{"compound": "NH(ads) on Ru(0001)", "system": "supercell area of 1.02 nm²", "method": "r2SCAN+rVV10//rev-vdW-DF2", "remark": "a forced packing, past saturation", "average formation energy per adsorbate with respect to NH₃ and H₂ gases, 16.7 adsorbates/nm² [eV]": 0.60}
{"compound": "SiH adlayer on the Si-terminated TaSi₂ (101̄2) facet", "system": "supercell area of 1.53 nm²", "method": "optB88-vdW//rev-vdW-DF2", "remark": "not checked against measurements; the surface itself rearranges", "average formation energy per adsorbate with respect to SiH₄ and H₂ gases, 7.9 adsorbates/nm² [eV]": -0.37, "average formation energy per adsorbate with respect to SiH₄ and H₂ gases, 11.8 adsorbates/nm² [eV]": -0.18}
{"compound": "an adlayer of (CH3)3CN on Si-terminated NbSi2(10-12)", "system": "1.53 nm² cell", "method": "RPBE//rev-vdW-DF2", "remark": "not checked against measurements; the surface itself rearranges; at best metastable in rev-vdW-DF2; may be far too high, as forms that rebuild the surface were set aside", "coverage-dependent average formation energy per adsorbate, θ = 5.2 nm⁻², relative to CH₄, NH₃ and H₂ in the gas phase [eV]": 5.98}
{"compound": "SiCl(ads) on Rh(211)", "system": "supercell area of 1.07 nm²", "method": "RPBE//rev-vdW-DF2", "remark": "the surface itself rearranges; at best metastable in rev-vdW-DF2; a forced packing, past saturation", "coverage-dependent average formation energy per adsorbate, θ = 13.1 nm⁻², relative to SiH₄, HCl and H₂ in the gas phase [eV]": -1.05}
{"compound": "an adlayer of OH on Co/Si-terminated CoSi(100)", "system": "1.17 nm² cell", "method": "optB88-vdW//rev-vdW-DF2", "remark": "not checked against measurements; the surface itself rearranges", "average formation energy per adsorbate with respect to H₂O and H₂ gases, 6.8 adsorbates/nm² [eV]": -0.79, "average formation energy per adsorbate with respect to H₂O and H₂ gases, 8.5 adsorbates/nm² [eV]": -0.76, "average formation energy per adsorbate with respect to H₂O and H₂ gases, 13.7 adsorbates/nm² [eV]": -0.55}
{"compound": "CN(ads) on NiSi(111), mixed Ni–Si termination", "system": "supercell area of 1.16 nm²", "method": "rev-vdW-DF2", "remark": "not checked against measurements; the surface itself rearranges", "coverage-dependent average formation energy per adsorbate, θ = 8.6 nm⁻², relative to CH₄, NH₃ and H₂ in the gas phase [eV]": 2.67, "coverage-dependent average formation energy per adsorbate, θ = 10.4 nm⁻², relative to CH₄, NH₃ and H₂ in the gas phase [eV]": 2.92}
{"compound": "N,N'-dimethylacetamidinate (Me-amd) adlayer on Al/Ni-terminated NiAl(110)", "system": "0.94 nm² cell, Me-amd: N,N'-dimethylacetamidinate", "method": "optB88-vdW//rev-vdW-DF2", "remark": "not checked against measurements", "coverage-dependent average formation energy per adsorbate, θ = 1.1 nm⁻², relative to CH₄, NH₃ and H₂ in the gas phase [eV]": 2.98, "coverage-dependent average formation energy per adsorbate, θ = 2.1 nm⁻², relative to CH₄, NH₃ and H₂ in the gas phase [eV]": 2.95, "coverage-dependent average formation energy per adsorbate, θ = 3.2 nm⁻², relative to CH₄, NH₃ and H₂ in the gas phase [eV]": 3.14, "coverage-dependent average formation energy per adsorbate, θ = 4.3 nm⁻², relative to CH₄, NH₃ and H₂ in the gas phase [eV]": 3.58}
{"compound": "Si-terminated (021) surface of C49-TiSi₂ (indexed with a < c < b) with a layer of adsorbed F atoms", "system": "supercell area of 1.36 nm²", "method": "optB88-vdW//rev-vdW-DF2", "remark": "not checked against measurements; the surface itself rearranges; lies above a mixture of thinner and denser layers in rev-vdW-DF2", "adlayer formation energy per adsorbate at 7.4/nm², with gas-phase F₂ as the reference state [eV]": -4.03}
{"compound": "N(CH₃)₂(ads) on Mo(110)", "system": "supercell area of 1.12 nm²", "method": "rev-vdW-DF2", "coverage-dependent average formation energy per adsorbate, θ = 0.9 nm⁻², relative to CH₄, NH₃ and H₂ in the gas phase [eV]": 0.54, "coverage-dependent average formation energy per adsorbate, θ = 1.8 nm⁻², relative to CH₄, NH₃ and H₂ in the gas phase [eV]": 0.54, "coverage-dependent average formation energy per adsorbate, θ = 2.7 nm⁻², relative to CH₄, NH₃ and H₂ in the gas phase [eV]": 0.57, "coverage-dependent average formation energy per adsorbate, θ = 3.6 nm⁻², relative to CH₄, NH₃ and H₂ in the gas phase [eV]": 0.57, "coverage-dependent average formation energy per adsorbate, θ = 4.5 nm⁻², relative to CH₄, NH₃ and H₂ in the gas phase [eV]": 0.78, "coverage-dependent average formation energy per adsorbate, θ = 5.3 nm⁻², relative to CH₄, NH₃ and H₂ in the gas phase [eV]": 0.92}
{"compound": "P/IrAl(110) adlayer system with atomic P on the mixed Al/Ir termination", "system": "supercell area of 1.02 nm²", "method": "rev-vdW-DF2", "remark": "not checked against measurements", "average formation energy per adsorbate with respect to PH₃ and H₂ gases, 1.0 adsorbates/nm² [eV]": -1.35, "average formation energy per adsorbate with respect to PH₃ and H₂ gases, 3.9 adsorbates/nm² [eV]": -1.20, "average formation energy per adsorbate with respect to PH₃ and H₂ gases, 5.9 adsorbates/nm² [eV]": -1.13, "average formation energy per adsorbate with respect to PH₃ and H₂ gases, 7.8 adsorbates/nm² [eV]": -0.98, "average formation energy per adsorbate with respect to PH₃ and H₂ gases, 9.8 adsorbates/nm² [eV]": -0.89, "average formation energy per adsorbate with respect to PH₃ and H₂ gases, 11.7 adsorbates/nm² [eV]": -0.82}
{"compound": "an adlayer of atomic Ni on Ni-terminated δ-Ni2Si(100) (axes b < a < c)", "system": "1.05 nm² cell", "method": "RPBE//rev-vdW-DF2", "remark": "not checked against measurements; lies above a mixture of thinner and denser layers in rev-vdW-DF2; the program warned about an electronic state", "integral formation energy per adsorbate at 15.3 nm⁻², Ni(s) reference [eV]": 0.22}
{"compound": "atomic N adlayer on Al-terminated θ-CuAl₂(001)", "system": "supercell area of 1.46 nm²", "method": "optB88-vdW//rev-vdW-DF2", "remark": "not checked against measurements; the surface itself rearranges", "adlayer formation energy per adsorbate at 10.9/nm², with gas-phase N₂ as the reference state [eV]": -1.94, "adlayer formation energy per adsorbate at 13.7/nm², with gas-phase N₂ as the reference state [eV]": -1.69}
{"compound": "Si-terminated PtSi(011) bearing a NH₂ adlayer (axes b < a < c)", "system": "supercell area of 1.58 nm²", "method": "optB88-vdW//rev-vdW-DF2", "remark": "not checked against measurements; the surface itself rearranges", "average formation energy per adsorbate with respect to NH₃ and H₂ gases, 10.1 adsorbates/nm² [eV]": -0.71}
{"compound": "Br/HfN(100) adlayer system with atomic Br on the mixed Hf/N termination", "system": "supercell area of 1.03 nm²", "method": "rev-vdW-DF2", "remark": "not checked against measurements; the surface itself rearranges; at best metastable in rev-vdW-DF2; a forced packing, past saturation; the program warned about an electronic state", "adlayer formation energy per adsorbate at 10.7/nm², with gas-phase Br₂ as the reference state [eV]": -1.79}
{"compound": "CN* adlayer on β-Mo₂N(001) (Mo/N termination)", "system": "supercell area of 1.08 nm²", "method": "rev-vdW-DF2", "remark": "not checked against measurements; the surface itself rearranges", "coverage-dependent average formation energy per adsorbate, θ = 10.2 nm⁻², relative to CH₄, NH₃ and H₂ in the gas phase [eV]": 2.36, "coverage-dependent average formation energy per adsorbate, θ = 11.1 nm⁻², relative to CH₄, NH₃ and H₂ in the gas phase [eV]": 2.52, "coverage-dependent average formation energy per adsorbate, θ = 13.0 nm⁻², relative to CH₄, NH₃ and H₂ in the gas phase [eV]": 2.78}
{"compound": "an adlayer of atomic Br on Al-terminated Al3Ta(110)", "system": "1.4 nm² cell", "method": "optB88-vdW//rev-vdW-DF2", "remark": "not checked against measurements", "adlayer formation energy per adsorbate at 0.7/nm², with gas-phase Br₂ as the reference state [eV]": -2.21, "adlayer formation energy per adsorbate at 2.9/nm², with gas-phase Br₂ as the reference state [eV]": -2.13, "adlayer formation energy per adsorbate at 4.3/nm², with gas-phase Br₂ as the reference state [eV]": -2.08}